Computed values

Calculations on the gas-phase ligand exchange SiH3N(CH3)2 + SnCl4 → SiH2ClN(CH3)2 + SnHCl3 with r2SCAN-D4//ωB97X-D3(BJ) (remark: not checked against measurements) yield an activation enthalpy at 298 K relative to the separated reactants on the singlet surface of 69.4 kJ mol⁻¹.

With r2SCAN with a full core hole, we obtain for an O atom (neighbours Ga at 1.88 Å (which has 5 O), Ga at 1.88 Å (5 O), Ga at 1.97 Å (5 O)) in amorphous InGaO_x (In/Ga = 1/5) (quenched structure 4, no defects, broadening of 1 eV, energy axis shifted so the ZnO peak matches experiment) (remark: such values missed their lab check; a learned potential made the glass) a photon energy at which the O K-edge absorption cross section first reaches 0.25 Mb of 532.58 eV, an O K-edge absorption centroid position in the 528–548 eV window of 539.01 eV, a location of the 1st of 2 maxima in the O K-edge absorption cross-section of 535.0 eV and an O K-edge NEXAFS peak energy (2nd peak out of 2) of 539.9 eV.

Calculations on Re_Si in 4H-SiC (4H polytype, charge +2, spin 1/2, on the quasi-cubic site of Si, about C1 symmetry, nucleus: Si with 4 C at 1.86 to 1.92 Å, 3.11 Å from the atom with the most spin, mean of 3 alike) with HSE06 hybrid DFT (remark: the isotropic part lacks core polarization) yield an A_iso(²⁹Si) of -48.1 MHz and an A_dip(²⁹Si) (A∥ = A_iso + 2A_dip) of -4.35 MHz.

Calculations on the recoil ejection of SiBr from the surface of Si(100)(2×1) with H–Si–Si–H dimers after replacement of H by Br to a coverage of 0.8 × 10¹⁴ atoms/cm² (kick along the outward normal to the group SiBr as a whole, which has 3 Si-Si bonds to the surface and whose Si lies 2.08 Å below the highest atom, 1.18 nm² cell at 0 K, one trajectory after a recoil of 19.06 eV, the departing fragment being the kicked atoms with any ligands that hung on them, less any that have broken away) with r2SCAN molecular dynamics yield a rise of the departing fragment at 72.03 fs of 3.52 Å, a rise of the departing fragment at 85.81 fs of 4.07 Å and a rise of the departing fragment at 98.13 fs of 4.55 Å.

With ωB97M-V//r2SCAN+rVV10, we obtain for the etch reaction 1/2 Cr2O3(s) + 3 CH3COOH(g) → Cr(CH3COO)3(g) + 1.5 H2O(g) of bulk Cr2O3 [R-3c] (remark: only r2SCAN+rVV10 has a lab check's verdict; the last uptake includes an O atom's return to its site) a net reaction energy per atom removed of 0.59 eV.

With DFT (PBEsol), we obtain for the band of the symmetric C-H stretch of CH2 bonded to two C (one mode per cell) at the reacting site before the step O-H* + O-Ru(EtCp)* → (O)2Ru* + EtCpH (earlier: Ru(EtCp)(dmpd) binds at O-H and loses dmpd as Hdmpd; dmpd = 2,4-dimethylpentadienyl) on a-SiO2 surface at a coverage of 4.1 OH/nm² (A_cell = 1.5 nm²) (remark: not checked against measurements; one small patch, and a learned potential made the glass) a surface-normal component of the infrared intensity per cell of 6.4 km/mol.

With r2SCAN on HSE06 geometries, we obtain for Mn on Ga's site next to interstitial N in wurtzite GaN [P63mc] (charge 0, spin 5/2, about C1 symmetry, nucleus: Ga with 4 N at 1.85 to 1.92 Å, 3.62 Å from the atom with the most spin) (remark: a state with opposed spins is lower; not HSE06's ground state) a ⁶⁹Ga quadrupole coupling constant of 23.2 MHz and a ∫(ρ↑ − ρ↓) dV over the atom's Voronoi cell of -0.011 electrons.

With r2SCAN+rVV10//rev-vdW-DF2, we obtain for the surface reaction Al(N(CH3)2)2Cl(ads) → Al(N(CH3)2)2(ads) + Cl(ads) on NiAl(100) with Al termination (remark: the same calculation in rev-vdW-DF2 missed its lab check) an intrinsic activation energy of the surface step, from the adsorbed reactant of 0.86 eV and a transition-state energy relative to the gas-phase reactant of -2.96 eV.

Calculations on Re_In in tetragonal InAlP2 [P-4m2, tetragonal] (under the most favourable growth conditions for the dopant, Δμ_Re = -0.13 eV and Δμ_In = -0.1 eV relative to the elemental phases) with r2SCAN with HSE06 band edges (remark: not checked against measurements) yield an energy of formation for net charge +3 with the electron chemical potential at the VBM of 2.07 eV, an energy of formation for net charge +2 with the electron chemical potential at the VBM of 1.54 eV, an energy of formation for net charge +1 with the electron chemical potential at the VBM of 1.81 eV, an energy of formation for net charge 0 with the electron chemical potential at the VBM of 2.65 eV, an energy of formation for net charge -1 with the electron chemical potential at the VBM of 4.58 eV and an energy of formation for net charge -2 with the electron chemical potential at the VBM of 7.11 eV.

Calculations on the Si_Zr-Ta_Zr associate in monoclinic ZrO2 (net charge -1 e) with r2SCAN meta-GGA yield a Bader charge on a single O atom at 3.1 Å from the defect centre of -1.29 e, a Bader charge on a single O atom at 3.2 Å from the defect centre of -1.47 e, a Bader charge on a single O atom at 3.3 Å from the defect centre of -1.30 e, a Bader charge on a single O atom at 3.4 Å from the defect centre of -1.47 e, a Bader charge on a single O atom at 3.5 Å from the defect centre of -1.28 e and a Bader charge on a single O atom at 3.7 Å from the defect centre of -1.28 e.

Calculations on the aqueous cleavage of the Si-Sb bond of Si(OH)3-SbH2 (a cluster model of antimony-doped silicon) by HF (explicit solvation by 3 further H2O, 1 mol dm⁻³ etchant, by an associative mechanism) with LC-ωPBE-D3(BJ)/SMD//B3LYP-D4 (remark: this method missed its lab check) yield a Gibbs free energy of association of the separated reactants into the reactant complex at 25 °C of 21.2 kJ mol⁻¹, a free energy of activation from the separated reactants to the first transition state at 25 °C (Si–F bond formation with 2 hydrogen transfers) of 52.5 kJ mol⁻¹, a Gibbs free energy at 25 °C of adduct intermediate Int1 referenced to the infinitely separated reactants of 41.2 kJ mol⁻¹, a free energy of the second transition state (Si–Sb bond breaking) relative to the isolated reactants at 25 °C of 59.0 kJ mol⁻¹, a relative Gibbs energy ΔG of INT2 (bond cleaved, incoming group bound to the central atom, 25 °C, separated reactants as zero) of 24.6 kJ mol⁻¹ and a Gibbs free energy of TS3 (H transfer) relative to the separated reactants at 25 °C of 29.0 kJ mol⁻¹.

Calculations on MoO2Br2 adsorbed on Mo(321) precovered with 6.3 Br per nm² (1.11 nm² cell) with rev-vdW-DF2 (remark: this method missed its lab check on clean surfaces; the layer rearranges into a higher form than its reference, and a lower one may exist) yield a ΔE_ads (negative for stable adsorption) of -3.57 eV.